AgBaP [P63/mmc, No. 194] by DFT (r2SCAN) => shear modulus 36 GPa, Young's modulus (Y) 88 GPa